crystal & space group & method & Fermi-level DOS including spin-orbit effects [per eV per atom] \\
\hline
Ba3PtAg & Cmmm & DFT (r2SCAN) & 0.50 \\
Y2Au3Al5 & Cmc21 & DFT (r2SCAN) & 0.29 \\